Computed values

crystal & space group & theory & result \\
\hline
KFeH3 & #194 & r2SCAN meta-GGA & mass density 2.49 g/cc; energy of cohesion 2.61 eV atom⁻¹; Fermi-level density of states 0.313 per eV per atom \\
AgBiSe2 & P-3m1 & HSEsol & calculated Eg 0.78 eV \\
Ni6SiSe4 & #139 & r²SCAN+rVV10 & ΔHf -0.32 eV atom⁻¹ \\
BaCaAuCl2F3 & #67 & HSE06 hybrid DFT & calculated smallest valence-to-conduction band separation at the same k-point 3.22 eV \\